DFT results

| Compound | Symmetry | Case | Method | Remark | Result |
|---|---|---|---|---|---|
| thortveitite-type indium pyrosilicate | - | In-site vanadium, 1 out of 6 | r2SCAN | - | total magnetic moment per cell 2 μB; max. atomic spin moment ms 1.674 μB |
| NiCo2O4 | I41/amd | neutral Ni vacancy, 28-atom cell | HSEsol | - | total magnetic moment per cell 8 μB; max. atomic spin moment ms 1.971 μB |
| cobalt indate | Fd3̄m, #227 | neutral V_{In} center, simulation box of 28 atoms | r2SCAN | - | total magnetic moment per cell 15 μB; max. atomic spin moment ms 2.861 μB |
| Sc₃In₃Ga₂N₈ | C2/m, #12 | neutral V_{In} center (site 1 of 2), simulation box of 48 atoms | N12 | - | total magnetic moment per cell 3 μB; max. atomic spin moment ms 0.428 μB |
| Ca₂LaNbO₆ | R3, #146 | P_{O} center (next to 2 Ca, 1 La and 1 Nb), 1 out of 18 | optB88-vdW | - | total magnetic moment per cell 1 μB; max. atomic spin moment ms 0.616 μB |
| InGaSeTe | - | Pb_{In} center in a sheet, 1 out of 9 | PBEsol | doubtful | total magnetic moment per cell 0.500 μB; max. atomic spin moment ms 0.079 μB |
| skutterudite CeFe₄As₁₂ | - | neutral V_{Fe} center, simulation box of 34 atoms | PBEsol | doubtful: the moment doesn't fit the electron count, so bands are partly filled on this k-mesh | total magnetic moment per cell 0.973 μB; max. atomic spin moment ms 0.281 μB |
| YScCu2O4 | P-3m1 | Cl substituting for O (site 2 of 2), 1 in 16 | LDA | - | total magnetic moment per cell 0.999 μB; max. atomic spin moment ms 0.138 μB |
| nickelous oxide | R3̄m, #166 | Mn_{Ni} center, 1 out of 14 | PBEsol+U | - | total magnetic moment per cell 3 μB; max. atomic spin moment ms 4.407 μB |
| LiF2H | P63/mmc | neutral Li vacancy, 32-atom cell | r²SCAN+rVV10 | - | total magnetic moment per cell 1 μB; max. atomic spin moment ms 0.134 μB |
| strontium aluminum niobate | Fm3̄m, #225 | Mo_{Nb} center, 1 out of 4 | r2SCAN | - | total magnetic moment per cell 1 μB; max. atomic spin moment ms 0.613 μB |
| AgIn₄AlTe₈ | P4̄2m, #111 | Bi_{Te} center (next to 1 Ag and 2 In), 1 out of 16 | MVS | doubtful | total magnetic moment per cell 0.995 μB |